When CaWN3 (C2/m) is calculated with r2SCAN shifted to the HSE06 gap, the computed energy difference ΔE (absorption onset minus band gap) is 0.10 eV, the lowest photon energy with direct absorption coefficient α_dir ≥ 10 μm⁻¹ is 2.83 eV and the maximum theoretical PV efficiency for a 0.5-micrometer-thick absorber (direct absorption only) is 27.4 %.
We ran r2SCAN on AcAuZn (P63/mmc) and found that its avg. Bader vol. (Ac) is 26.1 Å³, its avg. Bader vol. (Au) is 30.5 Å³ and its avg. Bader vol. (Zn) is 19.7 Å³.